Calculations on neutral Se_S in ordered PtS0.5Se1.5 (space group P3m1) (24-atom cell, μi = μi(pure element)) with SevenNet-l3i5 (machine-learned potential) (remark: doubtful: it includes the strain energy of another functional's geometry) yield a formation enthalpy of 0.0 eV.